- Ca₃Ag₂Al₉ (C2/m), Sn-for-Al substitution (8-fold site), 1 in 18: HSE06 substitution energy 0.05 eV
- Li₂NiO₆I (R3), Pt-for-Ni substitution, 1 in 4: LDA (remark: doubtful: it includes the strain energy of another functional's geometry) substitution energy 0.13 eV
- KNa2Cu3P2 (R-3m), Zn substituting for Cu, 1 in 12: LDA (remark: doubtful: it includes the strain energy of another functional's geometry) substitution energy 0.35 eV
- 2H epsilon-GaSe, Li-for-Se substitution (site 1 of 2), 1 in 16: rVV10 (remark: doubtful) substitution energy 1.75 eV
- ordered Hf₀.₅Zr₀.₅SeTe (P3m1), In-for-Zr substitution (site 1 of 2), 1 in 6: rev-vdW-DF2 (remark: doubtful: it includes the strain energy of another functional's geometry) substitution energy 3.06 eV
- MgYAu₂ (P6₃/mmc), Pb-for-Mg substitution, 1 in 8: HSE06 substitution energy 0.58 eV
- TaWMo₂Co₁₂ (P6̄m2), Re-for-Mo substitution, 1 in 6: SevenNet-l3i5 (machine-learned potential) substitution energy 0.45 eV
- LiNbO2 (P63/mmc), Ru substituting for Li, 1 in 8: r²SCAN substitution energy 7.37 eV
- Ga5As3Se3 (Pmm2), S substituting for As (site 1 of 2), 1 in 12: r2SCAN+D3(BJ)-ATM substitution energy 0.64 eV
- Ir₂Pt (P3̄m1), Ni-for-Pt substitution, 1 in 9: PBEsol substitution energy -0.21 eV
- Mg₄YAu₅ (P4/mmm), Al-for-Mg substitution (next to 8 Au and 6 Mg), 1 in 16: PBEsol substitution energy 0.27 eV
- RhIrB₂O₆ (R3̄), Pb-for-Ir substitution, 1 in 4: PBEsol substitution energy -0.04 eV